{"formula": "Ba2TiTaO6", "sg": "P4/mmm", "xc": "PBE", "net magnetization [μB/atom]": 0.02}
{"formula": "RhCo2Ni", "sg": "P3m1, no. 156", "xc": "LDA (VWN)", "net magnetization [μB/atom]": 1.12}
{"formula": "NbWV2Se8", "sg": "P3m1, no. 156", "case": "P = 6 GPa", "xc": "PBE+D3(BJ)", "net magnetization [μB/atom]": 0.13}
{"formula": "MnZnC2O6", "sg": "R-3, no. 148", "xc": "PBE", "net magnetization [μB/atom]": 0.50}
{"formula": "LaScNiO4", "sg": "I4mm, no. 107", "case": "P = 4 GPa", "xc": "PBE", "net magnetization [μB/atom]": 0.07}
{"formula": "FeCoMnNi", "sg": "Pmmm, no. 47", "xc": "WC", "remark": "not the ground state", "net magnetization [μB/atom]": 1.02, "measured": "FeCoMnNi (fcc, Fm-3m): saturation moment per atom = 0.19 μB (as-cast, not at 0 K)"}
{"formula": "Mn2HgSn", "sg": "Pmmm, no. 47", "xc": "LDA", "net magnetization [μB/atom]": 0.00}
{"formula": "HfVTiO6", "sg": "P3m1", "case": "at 10 GPa", "xc": "PBEsol+U", "net magnetization [μB/atom]": 0.11}